Simulation summary

1. Na2Cu2ZrSe4 [#12]: r²SCAN sunlight absorbed by an opaque piece 69 %, daylight through a 10 nm film 49 %, width of hyperbolic range 0.00 eV, mean interband ε2 from 800 to 2500 nm 1.4
2. C12H14Cl2N6O4 [#2]: r2SCAN+rVV10 nearest neighbours (C–Cl) 1.80 Å
3. TlNdTe2 [R-3m]: r2SCAN+rVV10 shifted to the HSE06 gap refractive index at 589 nm (across c) 3.52, refractive index at 589 nm (along c) 3.54
4. La2NiTe [#166]: r2SCAN+rVV10 permittivity at 633 nm (ε1) 11, permittivity at 633 nm (ε2) 7.6
5. CoZnSn [#63]: r²SCAN nearest neighbours (Co–Zn) 2.47 Å, nearest neighbours (Co–Sn) 2.66 Å
6. C12H13IN2O4 [#4]: r2SCAN+rVV10 electron mass (along a) 1.3 m_e
7. La5IrS4 [#87]: r2SCAN+rVV10 shear modulus 33.7 GPa, Young's modulus 88.3 GPa, Poisson ratio 0.31, density 6.52 g/cm³, hydrostatic bulk modulus 76.4 GPa, universal anisotropy index 0.36
8. C13H9NO2 [#4]: r2SCAN+rVV10 mean Bader charge (C) 0.24 e, mean Bader charge (H) 0.08 e, mean Bader charge (O) -1.19 e, mean Bader charge (N) -1.39 e
9. SnS [Amm2]: r2SCAN+rVV10 nearest neighbours (Sn–S) 2.59 Å
10. Rb2SbClF6 [#12]: r²SCAN electron density of states mass 1.0 m_e, effective density of conduction states at 300 K 2.7e+19 per cm³, distance to the next conduction band 3.19 eV, hole density of states mass 34 m_e, effective density of valence states at 300 K 5.1e+21 per cm³, distance to the next valence band 0.15 eV
11. apatite-type Pb5(PO4)3F: r²SCAN electrons per atom (filled shells, O 2p) 5.0, band centre from the valence band top (filled shells, O 2p) -2.84 eV, electrons per atom (filled shells, F 2p) 5.6, band centre from the valence band top (filled shells, F 2p) -2.96 eV
12. Sr2TeCl2 [#164]: r2SCAN+rVV10 field gradient Vzz (Sr) 0.82 ×10²¹ V/m², field gradient's asymmetry (Sr) 0.00, quadrupole coupling size (Sr) 6.03 MHz, highest NQR line (Sr) 1.00 MHz, field gradient Vzz (Te) -0.81 ×10²¹ V/m², field gradient's asymmetry (Te) 0.00
13. SbSeF [P3m1]: r2SCAN+rVV10 mean Bader charge (Sb) 1.45 e, mean Bader charge (Se) -0.64 e, mean Bader charge (F) -0.81 e
14. Ba4MnSn3O12 [#229]: r2SCAN+U mean electron effective mass 1.20 m_e
15. LaAcMgO4 [#63]: r²SCAN formation energy -3.4 eV/atom
16. Ca4Cu3Ag [Pmm2]: r²SCAN mean Bader charge (Ca) 1.31 e, mean Bader charge (Cu) -1.27 e, mean Bader charge (Ag) -1.44 e